## Ag2CuN4O12 in P-1, (011) surface plane, top layer 2 O, then O, from the bulk band edges
r2SCAN meta-GGA results
ionization potential (IP): 6.60 eV

## MoTe2 in P21/m, isolated Ta impurity
r²SCAN+rVV10 results
remark: it replaces Mo; with a chemical potential of -0.87 eV for the replaced atom
solution energy relative to the elemental solute: -1.33 eV

## HgCd3Te4 in P-4m2
r²SCAN+rVV10 results
Cd–Te nearest-neighbor distance: 2.82 angstrom
Hg–Te nearest-neighbor distance: 2.83 angstrom

## cubic In2O3, H interstitial defect complexed with the In vacancy
PBE0 results
remark: the host may rearrange around v_In–H_i(+2); the host may rearrange around v_In–H_i(+1)
(2+/+) double donor level above the valence band: 0.94 eV

## Ca3SrTe4 in Cmmm, Te self-interstitial, under the most favorable growth conditions for the defect
r²SCAN+rVV10 with HSE06 band edges results
formation energy (charge +2, Fermi level at VBM): 1.93 eV
formation energy (charge +1, Fermi level at VBM): 1.86 eV
formation energy (charge 0, Fermi level at VBM): 2.09 eV
formation energy (charge -1, Fermi level at VBM): 4.57 eV
formation energy (charge -2, Fermi level at VBM): 7.04 eV

## karrooite (MgTi2O5) in Cmcm, Ti on Mg's site
HSE06 hybrid DFT results
remark: further charges may be stable
(2+/+) double donor level above the valence band: 3.69 eV
(2+/+) double donor level below the conduction band: 0.79 eV

## alpha-quartz O2Si, Mg-for-Si substitution complexed with a C-for-O substitution
r2SCAN meta-GGA results
remark: C_O–Mg_Si(+2) has rearranged away from the named sites; C_O–Mg_Si(+2) may not be converged; the host may rearrange around Mg_Si(0)
complex binding energy (C_{O}^{2+} + Mg_{Si}^{0} ⇌ (C_{O}–Mg_{Si})^{2+}, isolated defects minus complex): 8.19 eV

## AlIn3O6 in R-3, Cl-for-O substitution, 18f (0.02, 0.2, 0.4)
HSE06 hybrid DFT results
remark: further charges may be stable
(+/0) donor level above the valence band: 3.31 eV
(+/0) donor level below the conduction band: 0.03 eV